Calculated properties

We ran DFT-r2SCAN on a Zn atom (bonded to 3 O; to 4 O without the defect; 1.74 Å from the defect) at an O vacancy (charge 0; the missing O was bonded to 2 In and 1 Zn; nearest metals Zn at 1.7 Å, In at 1.8 Å, In at 2.3 Å, Ga at 3.2 Å and Ga at 3.2 Å) in InGaZnO4 quenched into the amorphous state at 270 K ps⁻¹ (remark: not checked against measurements; a learned potential made the glass; with the core hole its sign may differ) and found that its initial-state Zn 1s binding-energy shift (relative to its element's mean in the defect-free film) is 0.14 eV and its initial-state Zn 1s binding-energy shift (relative to the same atom without the defect) is 0.88 eV. We ran DFT-r2SCAN on a Zn atom (bonded to 4 O; 3.88 Å from the defect) at an O vacancy holding two H (charge 0; as two H on metals; the missing O was bonded to 1 In, 1 Ga and 1 Zn; nearest metals Zn at 1.9 Å, Ga at 1.9 Å, In at 2.3 Å, Zn at 3.4 Å and Zn at 3.5 Å) in amorphous In-Ga-Zn oxide (In:Ga:Zn = 5:1:6) (remark: not checked against measurements; a learned potential made the glass; with the core hole its sign may differ) and found that its initial-state Zn 1s binding-energy shift (relative to its element's mean in the defect-free film) is 0.46 eV and its initial-state Zn 1s binding-energy shift (relative to the same atom without the defect) is 0.06 eV. When a Zn atom (bonded to 4 O; 3.76 Å from the defect) at an O vacancy holding one H (charge -1; as H on metal; the missing O was bonded to 1 In, 1 Ga and 2 Zn; nearest metals Zn at 1.9 Å, Ga at 1.9 Å, Zn at 2.4 Å, In at 3.2 Å and Ga at 3.4 Å) in amorphous In-Ga-Zn oxide (In:Ga:Zn = 3:1:2) is calculated with DFT-r2SCAN (remark: not checked against measurements; a learned potential made the glass; it may ionize in a larger cell; metals trap two of the electrons, and in HSE06 such forms are almost never as stable as charge +1; without the cell's charged background, about 0.2 eV higher per unit of positive charge; with the core hole its sign may differ), the initial-state Zn 1s binding-energy shift (relative to its element's mean in the defect-free film) is -0.04 eV and the initial-state Zn 1s binding-energy shift (relative to the same atom without the defect) is 0.15 eV. We ran DFT-r2SCAN on a Zn atom (bonded to 4 O; 3.66 Å from the defect) at interstitial H (charge -1; as H on metal; nearest metals Ga at 1.6 Å, Zn at 2.0 Å, Zn at 2.8 Å, Zn at 2.9 Å and Zn at 3.1 Å) in amorphous ternary oxide containing gallium and zinc in a mole ratio of 1 to 5 (remark: not checked against measurements; a learned potential made the glass; usually not the lowest form at this charge; includes a lasting rearrangement of the glass; without the cell's charged background, about 0.2 eV higher per unit of positive charge; with the core hole its sign may differ) and found that its initial-state Zn 1s binding-energy shift (relative to its element's mean in the defect-free film) is -0.08 eV and its initial-state Zn 1s binding-energy shift (relative to the same atom without the defect) is -0.05 eV. When a Zn atom (bonded to 4 O; 3.75 Å from the defect) at an O vacancy (charge 0; the missing O was bonded to 1 In and 2 Zn; nearest metals Zn at 1.6 Å, Zn at 1.7 Å, In at 1.9 Å, Zn at 3.0 Å and Zn at 3.0 Å) in amorphous multicomponent oxide with In, Ga and Zn cations in a mole ratio of 1:3:6 is calculated with DFT-r2SCAN (remark: not checked against measurements; a learned potential made the glass; with the core hole its sign may differ), the initial-state Zn 1s binding-energy shift (relative to its element's mean in the defect-free film) is -0.06 eV and the initial-state Zn 1s binding-energy shift (relative to the same atom without the defect) is 0.07 eV. We ran DFT-r2SCAN on a Zn atom (neighbours O at 1.88, 1.90, 1.93 and 2.30 Å; nearest metal In at 3.01 Å) in amorphous ternary oxide containing indium and zinc in a mole ratio of 1 to 1 (quenched structure 2, no defects) (remark: not checked against measurements; a learned potential made the glass) and found that its initial-state Zn 1s binding-energy shift (relative to its element's mean in the defect-free film) is 0.35 eV. When a Zn atom (neighbours O at 1.93, 1.94, 1.96 and 2.11 Å; nearest metal Ga at 2.89 Å) in amorphous multicomponent oxide with In, Ga and Zn cations in a mole ratio of 1:1:2 (quenched structure 4, no defects) is calculated with DFT-r2SCAN (remark: not checked against measurements; a learned potential made the glass), the initial-state Zn 1s binding-energy shift (relative to its element's mean in the defect-free film) is -0.35 eV. When a Zn atom (bonded to 4 O; 2.85 Å from the defect) at an O vacancy holding one H (charge +1; as H on metal; the missing O was bonded to 2 Ga and 1 Zn; nearest metals Ga at 2.0 Å, Ga at 2.0 Å, Zn at 2.9 Å, Ga at 3.2 Å and Ga at 3.3 Å) in amorphous In-Ga-Zn oxide (In:Ga:Zn = 1:3:2) is calculated with DFT-r2SCAN (remark: not checked against measurements; a learned potential made the glass; without the cell's charged background, about 0.2 eV higher per unit of positive charge; with the core hole its sign may differ), the initial-state Zn 1s binding-energy shift (relative to its element's mean in the defect-free film) is -0.03 eV and the initial-state Zn 1s binding-energy shift (relative to the same atom without the defect) is 0.07 eV. We ran DFT-r2SCAN on a Zn atom (bonded to 4 O; 3.46 Å from the defect) at interstitial H (charge -1; as a hydroxyl; nearest metals Ga at 2.5 Å, Zn at 2.6 Å, Zn at 2.6 Å, In at 2.6 Å and Zn at 2.7 Å) in amorphous In-Ga-Zn oxide (In:Ga:Zn = 1:1:4) (remark: not checked against measurements; a learned potential made the glass; it may ionize in a larger cell; metals trap two of the electrons, and in HSE06 such forms are almost never as stable as charge +1; without the cell's charged background, about 0.2 eV higher per unit of positive charge; with the core hole its sign may differ) and found that its initial-state Zn 1s binding-energy shift (relative to its element's mean in the defect-free film) is -0.08 eV and its initial-state Zn 1s binding-energy shift (relative to the same atom without the defect) is -0.02 eV. We ran DFT-r2SCAN on a Zn atom (bonded to 5 O; 3.81 Å from the defect) at an O vacancy (charge +2; the missing O was bonded to 2 In and 2 Zn; nearest metals In at 2.4 Å, Zn at 2.7 Å, In at 2.8 Å, Zn at 3.2 Å and In at 3.6 Å) in amorphous multicomponent oxide with In, Ga and Zn cations in a mole ratio of 2:1:2 (remark: not checked against measurements; a learned potential made the glass; includes a lasting rearrangement of the glass; without the cell's charged background, about 0.2 eV higher per unit of positive charge; with the core hole its sign may differ) and found that its initial-state Zn 1s binding-energy shift (relative to its element's mean in the defect-free film) is 0.14 eV and its initial-state Zn 1s binding-energy shift (relative to the same atom without the defect) is -0.11 eV. When a Zn atom (bonded to 4 O; 3.51 Å from the defect) at an O vacancy holding one H (charge -1; as H on metal; the missing O was bonded to 4 In; nearest metals In at 2.2 Å, In at 2.4 Å, In at 2.5 Å, In at 2.6 Å and In at 2.6 Å) in amorphous multicomponent oxide with In, Ga and Zn cations in a mole ratio of 10:1:1 is calculated with DFT-r2SCAN (remark: not checked against measurements; a learned potential made the glass; it may ionize in a larger cell; metals trap two of the electrons, and in HSE06 such forms are almost never as stable as charge +1; without the cell's charged background, about 0.2 eV higher per unit of positive charge; with the core hole its sign may differ), the initial-state Zn 1s binding-energy shift (relative to its element's mean in the defect-free film) is 0.35 eV and the initial-state Zn 1s binding-energy shift (relative to the same atom without the defect) is 0.07 eV. When a Zn atom (bonded to 4 O; 3.68 Å from the defect) at interstitial H (charge -1; as a hydroxyl; nearest metals In at 2.4 Å, Zn at 2.5 Å, Zn at 2.6 Å, Zn at 2.8 Å and Zn at 2.9 Å) in amorphous ternary oxide containing indium and zinc in a mole ratio of 1 to 3 is calculated with DFT-r2SCAN (remark: not checked against measurements; a learned potential made the glass; it may ionize in a larger cell; metals trap two of the electrons, and in HSE06 such forms are almost never as stable as charge +1; includes a lasting rearrangement of the glass; without the cell's charged background, about 0.2 eV higher per unit of positive charge; with the core hole its sign may differ), the initial-state Zn 1s binding-energy shift (relative to its element's mean in the defect-free film) is 0.12 eV and the initial-state Zn 1s binding-energy shift (relative to the same atom without the defect) is 0.03 eV. When a Zn atom (bonded to 4 O; 3.22 Å from the defect) at an O vacancy holding two H (charge 0; as two H on metals; the missing O was bonded to 4 In; nearest metals In at 2.3 Å, In at 2.6 Å, In at 2.6 Å, In at 2.8 Å and Zn at 3.0 Å) in amorphous In-Zn oxide (In:Zn = 1:2) is calculated with DFT-r2SCAN (remark: not checked against measurements; a learned potential made the glass; with the core hole its sign may differ), the initial-state Zn 1s binding-energy shift (relative to its element's mean in the defect-free film) is 0.50 eV and the initial-state Zn 1s binding-energy shift (relative to the same atom without the defect) is -0.13 eV. We ran DFT-r2SCAN on a Zn atom (bonded to 3 O and 1 H; to 4 O without the defect; 1.83 Å from the defect) at an O vacancy holding two H (charge 0; as two H on metals; the missing O was bonded to 2 Ga and 2 Zn; nearest metals Ga at 1.9 Å, Zn at 2.3 Å, Zn at 2.7 Å, Zn at 3.0 Å and Ga at 3.0 Å) in amorphous Ga-Zn oxide (Ga:Zn = 1:1) (remark: not checked against measurements; a learned potential made the glass; with the core hole its sign may differ) and found that its initial-state Zn 1s binding-energy shift (relative to its element's mean in the defect-free film) is 0.53 eV and its initial-state Zn 1s binding-energy shift (relative to the same atom without the defect) is 0.15 eV. When a Zn atom (bonded to 4 O; 2.54 Å from the defect) at interstitial H (charge -1; as a hydroxyl; nearest metals Zn at 2.5 Å, Ga at 2.5 Å, Zn at 2.5 Å, In at 2.6 Å and In at 2.8 Å) in amorphous multicomponent oxide with In, Ga and Zn cations in a mole ratio of 3:1:1 is calculated with DFT-r2SCAN (remark: not checked against measurements; a learned potential made the glass; it may ionize in a larger cell; metals trap two of the electrons, and in HSE06 such forms are almost never as stable as charge +1; includes a lasting rearrangement of the glass; without the cell's charged background, about 0.2 eV higher per unit of positive charge; with the core hole its sign may differ), the initial-state Zn 1s binding-energy shift (relative to its element's mean in the defect-free film) is -0.19 eV and the initial-state Zn 1s binding-energy shift (relative to the same atom without the defect) is -0.07 eV. When a Zn atom (neighbours O at 1.87, 2.02 and 2.31 Å; H at 1.60 Å; nearest metal Zn at 2.88 Å; 1.6 Å from the defect) at an O vacancy holding one H (charge +1; as H on metal; the missing O was bonded to 3 In and 1 Zn; nearest metals Zn at 1.8 Å, In at 2.2 Å, In at 2.3 Å, In at 2.5 Å and In at 3.6 Å) in amorphous multicomponent oxide with In, Ga and Zn cations in a mole ratio of 5:1:3 is calculated with DFT-r2SCAN (remark: not checked against measurements; a learned potential made the glass; without the cell's charged background, about 0.2 eV higher per unit of positive charge; with the core hole its sign may differ), the initial-state Zn 1s binding-energy shift (relative to its element's mean in the defect-free film) is 1.22 eV and the initial-state Zn 1s binding-energy shift (relative to the same atom without the defect) is 0.63 eV. We ran DFT-r2SCAN on a Zn atom (bonded to 4 O; 3.64 Å from the defect) at an O vacancy (charge +2; the missing O was bonded to 4 In; nearest metals In at 2.1 Å, In at 2.5 Å, In at 2.6 Å, In at 2.7 Å and Zn at 3.6 Å) in amorphous In-Ga-Zn oxide (In:Ga:Zn = 2:1:1) (remark: not checked against measurements; a learned potential made the glass; without the cell's charged background, about 0.2 eV higher per unit of positive charge; with the core hole its sign may differ) and found that its initial-state Zn 1s binding-energy shift (relative to its element's mean in the defect-free film) is 0.13 eV and its initial-state Zn 1s binding-energy shift (relative to the same atom without the defect) is 0.10 eV.